First-principles data

5-atom Cu cluster on the Ta(110) surface, lowest-energy structure found, unreacted with the surface by RPBE (remark: the same calculation in r2SCAN+rVV10 missed its lab check) => binding energy per atom against isolated adatoms (positive if bound) 0.03 eV, energy to detach one atom as an isolated adatom -0.06 eV, energy per atom relative to the bulk metal -0.25 eV, binding energy per atom against free atoms (positive if bound) 3.28 eV, energy to split into adsorbed clusters of 3 and 2 atoms -0.02 eV
cluster of 2 Ag atoms on the clean W termination of WC(0001), lowest-energy structure found, unreacted with the surface by DFT-PBEsol (remark: the same calculation in r2SCAN+rVV10 missed its lab check) => binding energy per atom against isolated adatoms (positive if bound) -0.02 eV, energy to detach one atom as an isolated adatom -0.03 eV, energy per atom relative to the bulk metal 0.08 eV, binding energy per atom against free atoms (positive if bound) 3.01 eV
5-atom Ti cluster on TiN(111) capped by 1 ML O occupying the N sites of the following layer, lowest-energy structure found, unreacted with the surface by DFT-PBEsol (remark: the same calculation in r2SCAN+rVV10 missed its lab check; rests on an intact structure that is metastable against reacting with the surface; its magnetic state differs between methods; an idealized termination) => binding energy per atom against isolated adatoms (positive if bound) -0.84 eV, energy to detach one atom as an isolated adatom -1.20 eV, energy per atom relative to the bulk metal 0.33 eV, binding energy per atom against free atoms (positive if bound) 5.49 eV, energy to split into adsorbed clusters of 3 and 2 atoms -1.22 eV
Al_2/Ge(100)-p(2×2), clean, asymmetric dimers, lowest-energy structure found, unreacted with the surface by HSE06+D3(BJ)//r2SCAN+rVV10 (remark: the same calculation in r2SCAN+rVV10 missed its lab check; may include a change of the surface itself) => binding energy per atom against isolated adatoms (positive if bound) 0.69 eV, energy to detach one atom as an isolated adatom 1.37 eV, binding energy per atom against free atoms (positive if bound) 3.54 eV
GaN(10-10)-supported Al_6 cluster (bare support), lowest-energy structure found, unreacted with the surface by DFT-PBEsol (remark: the same calculation in r2SCAN+rVV10 missed its lab check; a larger cell may hold a lower, longer shape; the flat form isn't level) => binding energy per atom against isolated adatoms (positive if bound) 0.78 eV, energy to detach one atom as an isolated adatom 0.95 eV, energy per atom relative to the bulk metal 0.07 eV, binding energy per atom against free atoms (positive if bound) 3.74 eV, energy to split into adsorbed clusters of 4 and 2 atoms 1.15 eV, energy to split into adsorbed clusters of 3 and 3 atoms 1.56 eV
a 5-atom Cu cluster on monolayer 1T-SnS2, lowest form found, unreacted with the surface by rev-vdW-DF2 (remark: the same calculation in r2SCAN+rVV10 missed its lab check; rests on an intact structure that is metastable against reacting with the surface) => binding energy per atom against isolated adatoms (positive if bound) -0.25 eV, energy to detach one atom as an isolated adatom 0.19 eV, energy per atom relative to the bulk metal 0.92 eV, binding energy per atom against free atoms (positive if bound) 2.68 eV
cluster of 4 Nb atoms on a MoS2 monolayer, lowest-energy structure found, unreacted with the surface by r2SCAN+rVV10 (remark: this method missed its lab check; rests on an intact structure that is metastable against reacting with the surface) => binding energy per atom against isolated adatoms (positive if bound) 1.70 eV, energy to detach one atom as an isolated adatom 2.26 eV, energy per atom relative to the bulk metal 2.43 eV, binding energy per atom against free atoms (positive if bound) 4.33 eV, energy to split into adsorbed clusters of 2 and 2 atoms 3.18 eV
4-atom W cluster on the Ru(0001) surface, lowest-energy structure found, unreacted with the surface by DFT-PBEsol (remark: the same calculation in r2SCAN+rVV10 missed its lab check) => binding energy per atom against isolated adatoms (positive if bound) 0.06 eV, energy to detach one atom as an isolated adatom 0.16 eV, energy per atom relative to the bulk metal 1.43 eV, binding energy per atom against free atoms (positive if bound) 7.71 eV, energy to split into adsorbed clusters of 2 and 2 atoms 0.65 eV
a 4-atom W cluster on monolayer 1T-PtSe2, lowest form found, unreacted with the surface by rev-vdW-DF2 (remark: the same calculation in r2SCAN+rVV10 missed its lab check; includes a reaction with the surface; rests on an intact structure that is metastable against reacting with the surface) => binding energy per atom against isolated adatoms (positive if bound) -1.68 eV, energy to detach one atom as an isolated adatom -0.54 eV
a 3-atom W cluster on β-Si3N4(10-10) with 4.5 NH2 and 4.5 NH per nm², lowest form found, unreacted with the surface by DFT-PBEsol (remark: the same calculation in r2SCAN+rVV10 missed its lab check; may include a change of the surface itself; rests on an intact structure that is metastable against reacting with the surface) => binding energy per atom against isolated adatoms (positive if bound) 3.67 eV, energy to detach one atom as an isolated adatom 5.37 eV, energy per atom relative to the bulk metal 4.40 eV, binding energy per atom against free atoms (positive if bound) 4.74 eV
a 5-atom Ni cluster on monolayer WSe2, lowest form found, unreacted with the surface by rev-vdW-DF2 (remark: the same calculation in r2SCAN+rVV10 missed its lab check; rests on an intact structure that is metastable against reacting with the surface) => binding energy per atom against isolated adatoms (positive if bound) 0.22 eV, energy to detach one atom as an isolated adatom 0.46 eV, energy per atom relative to the bulk metal 1.87 eV, energy to split into adsorbed clusters of 3 and 2 atoms 0.73 eV
Mo cluster with 5 atoms on θ-TaN(0001), the next N sites being fully occupied by NH, lowest-energy structure found, unreacted with the surface by r2SCAN+rVV10 (remark: this method missed its lab check; a much lower form may have been missed; rests on an intact structure that is metastable against reacting with the surface; the program warned about an electronic state; the slab's magnetism may be an artefact; an idealized termination) => binding energy per atom against isolated adatoms (positive if bound) 0.62 eV, energy to detach one atom as an isolated adatom 0.47 eV, energy per atom relative to the bulk metal 2.61 eV, binding energy per atom against free atoms (positive if bound) 3.38 eV, energy to split into adsorbed clusters of 3 and 2 atoms 1.32 eV
a 3-atom Ru cluster on Si(100)-(2×1), with one H on each dimer atom, lowest form found, including any reaction with the surface by rev-vdW-DF2 (remark: the same calculation in r2SCAN+rVV10 missed its lab check; an atom lies within the surface; it reacts with the surface, and a lower structure may well be missing) => binding energy per atom against isolated adatoms (positive if bound) 0.96 eV, energy per atom relative to the bulk metal 1.45 eV, binding energy per atom against free atoms (positive if bound) 5.71 eV
RuAl(110)-supported Ru_6 cluster (bare support), lowest-energy structure found, unreacted with the surface by RPBE (remark: the same calculation in r2SCAN+rVV10 missed its lab check; a larger cell may hold a lower, longer shape) => binding energy per atom against isolated adatoms (positive if bound) 0.49 eV, energy to detach one atom as an isolated adatom 0.64 eV, energy per atom relative to the bulk metal 0.93 eV, binding energy per atom against free atoms (positive if bound) 5.05 eV, energy to split into adsorbed clusters of 4 and 2 atoms 0.64 eV, energy to split into adsorbed clusters of 3 and 3 atoms 1.27 eV
3-atom cluster of nickel on an α-cristobalite SiO2(101) slab terminated with 4.9 single silanols nm⁻², lowest-energy structure found, unreacted with the surface by rev-vdW-DF2 (remark: the same calculation in r2SCAN+rVV10 missed its lab check; rests on an intact structure that is metastable against reacting with the surface; the flat form isn't level) => binding energy per atom against isolated adatoms (positive if bound) 0.86 eV, energy per atom relative to the bulk metal 2.51 eV
a 3-atom Pt cluster on bare MgO(100), lowest form found, unreacted with the surface by rev-vdW-DF2 (remark: the same calculation in r2SCAN+rVV10 missed its lab check) => binding energy per atom against isolated adatoms (positive if bound) 0.94 eV, energy to detach one atom as an isolated adatom 2.00 eV, energy per atom relative to the bulk metal 2.31 eV
4-atom Sb nanocluster on ML h-BN, lowest-energy structure found, unreacted with the surface by rev-vdW-DF2 (remark: the same calculation in r2SCAN+rVV10 missed its lab check) => binding energy per atom against isolated adatoms (positive if bound) 2.36 eV, energy to detach one atom as an isolated adatom 3.83 eV, binding energy per atom against free atoms (positive if bound) 2.53 eV, energy to split into adsorbed clusters of 2 and 2 atoms 2.88 eV
4-atom Ru cluster on the Pt(111) surface, lowest-energy structure found, unreacted with the surface by DFT-PBEsol (remark: the same calculation in r2SCAN+rVV10 missed its lab check) => binding energy per atom against isolated adatoms (positive if bound) 0.90 eV, energy to detach one atom as an isolated adatom 1.55 eV, energy per atom relative to the bulk metal 1.60 eV, binding energy per atom against free atoms (positive if bound) 6.17 eV, energy to split into adsorbed clusters of 2 and 2 atoms 1.73 eV
a 6-atom Pd cluster on bare tetragonal W2N(001), of the β-Mo2N type, lowest form found, unreacted with the surface by r2SCAN+rVV10 (remark: this method missed its lab check; the slab's magnetism may be an artefact; the surface is metastable, as it has a lower form; the flat form isn't level) => binding energy per atom against isolated adatoms (positive if bound) -0.14 eV, energy to detach one atom as an isolated adatom -0.89 eV, binding energy per atom against free atoms (positive if bound) 4.67 eV
AlN(10-10)-supported Cu_6 cluster (bare support), lowest-energy structure found, unreacted with the surface by r2SCAN+rVV10 (remark: this method missed its lab check; the flat form isn't level) => binding energy per atom against isolated adatoms (positive if bound) 0.77 eV, energy to detach one atom as an isolated adatom 1.03 eV, energy per atom relative to the bulk metal 0.87 eV, binding energy per atom against free atoms (positive if bound) 3.27 eV, energy to split into adsorbed clusters of 4 and 2 atoms 1.33 eV, energy to split into adsorbed clusters of 3 and 3 atoms 1.13 eV
TiC(100)-supported Ru_6 cluster (bare support), lowest-energy structure found, unreacted with the surface by DFT-PBEsol (remark: the same calculation in r2SCAN+rVV10 missed its lab check) => binding energy per atom against isolated adatoms (positive if bound) 1.27 eV, energy to detach one atom as an isolated adatom 2.38 eV, energy per atom relative to the bulk metal 1.24 eV, binding energy per atom against free atoms (positive if bound) 6.53 eV, energy to split into adsorbed clusters of 4 and 2 atoms 2.16 eV
Sn_6 on clean α-Al2O3(0001), lowest-energy structure found, unreacted with the surface by DFT-PBEsol (remark: the same calculation in r2SCAN+rVV10 missed its lab check) => binding energy per atom against isolated adatoms (positive if bound) 1.23 eV, energy to detach one atom as an isolated adatom 1.75 eV, energy to split into adsorbed clusters of 4 and 2 atoms 1.88 eV, energy to split into adsorbed clusters of 3 and 3 atoms 1.58 eV
cluster of 5 Sb atoms on graphene, lowest-energy structure found, unreacted with the surface by DFT-PBEsol (remark: the same calculation in r2SCAN+rVV10 missed its lab check) => binding energy per atom against isolated adatoms (positive if bound) 2.44 eV, energy to detach one atom as an isolated adatom 1.77 eV, binding energy per atom against free atoms (positive if bound) 2.48 eV, energy to split into adsorbed clusters of 3 and 2 atoms 2.57 eV
adsorbed Ir 5-mer on clean rutile-type TiO2(110), lowest-energy structure found, unreacted with the surface by DFT-PBEsol (remark: the same calculation in r2SCAN+rVV10 missed its lab check; depends on the slab's thickness) => binding energy per atom against isolated adatoms (positive if bound) 2.49 eV, energy to detach one atom as an isolated adatom 3.37 eV, energy per atom relative to the bulk metal 2.63 eV, binding energy per atom against free atoms (positive if bound) 5.75 eV, energy to split into adsorbed clusters of 3 and 2 atoms 3.73 eV
4-atom Al cluster on the bare m-HfO2(-111) surface, lowest-energy structure found, unreacted with the surface by DFT-PBEsol (remark: the same calculation in r2SCAN+rVV10 missed its lab check; rests on an intact structure that is metastable against reacting with the surface) => binding energy per atom against isolated adatoms (positive if bound) 0.50 eV, energy to detach one atom as an isolated adatom 0.95 eV
RuO2(110)-supported Ir_3 cluster (bare support), lowest-energy structure found, unreacted with the surface by RPBE (remark: the same calculation in r2SCAN+rVV10 missed its lab check; rests on an intact structure that is metastable against reacting with the surface; the slab's magnetism may be an artefact) => binding energy per atom against isolated adatoms (positive if bound) 0.67 eV, energy to detach one atom as an isolated adatom 1.05 eV
a 5-atom In cluster on bare ZrN(100), lowest form found, unreacted with the surface by r2SCAN+rVV10 (remark: this method missed its lab check) => binding energy per atom against isolated adatoms (positive if bound) 0.27 eV, energy to detach one atom as an isolated adatom 0.03 eV, binding energy per atom against free atoms (positive if bound) 2.87 eV, energy to split into adsorbed clusters of 3 and 2 atoms 0.10 eV
Ir3 cluster on Ir(111), lowest-energy structure found, unreacted with the surface by RPBE (remark: the same calculation in r2SCAN+rVV10 missed its lab check) => binding energy per atom against isolated adatoms (positive if bound) 0.58 eV, energy to detach one atom as an isolated adatom 1.06 eV, energy per atom relative to the bulk metal 1.23 eV, binding energy per atom against free atoms (positive if bound) 5.30 eV
2-atom Pd cluster on the W(110) surface, lowest-energy structure found, unreacted with the surface by r2SCAN+rVV10 (remark: this method missed its lab check) => binding energy per atom against isolated adatoms (positive if bound) 0.05 eV, energy to detach one atom as an isolated adatom 0.09 eV, binding energy per atom against free atoms (positive if bound) 5.08 eV
a 5-atom Ti cluster on bare β-Mo2N(001), lowest form found, unreacted with the surface by r2SCAN+rVV10 (remark: this method missed its lab check; rests on an intact structure that is metastable against reacting with the surface; the slab's magnetism may be an artefact) => binding energy per atom against isolated adatoms (positive if bound) 0.68 eV, energy to detach one atom as an isolated adatom 0.59 eV, energy per atom relative to the bulk metal 0.11 eV, binding energy per atom against free atoms (positive if bound) 4.76 eV, energy to split into adsorbed clusters of 3 and 2 atoms 1.09 eV
GaAs(110)-supported Au_4 cluster (bare support), lowest-energy structure found, unreacted with the surface by DFT-PBEsol (remark: the same calculation in r2SCAN+rVV10 missed its lab check; the flat form isn't level) => binding energy per atom against isolated adatoms (positive if bound) 0.56 eV, energy to detach one atom as an isolated adatom 0.39 eV, energy per atom relative to the bulk metal 0.67 eV, binding energy per atom against free atoms (positive if bound) 3.06 eV, energy to split into adsorbed clusters of 2 and 2 atoms 0.04 eV
3-atom Cu cluster on bare hexagonal La2O3(0001), lowest-energy structure found, unreacted with the surface by DFT-PBEsol (remark: the same calculation in r2SCAN+rVV10 missed its lab check) => binding energy per atom against isolated adatoms (positive if bound) 1.11 eV, energy to detach one atom as an isolated adatom 1.37 eV, energy per atom relative to the bulk metal 1.72 eV, binding energy per atom against free atoms (positive if bound) 2.36 eV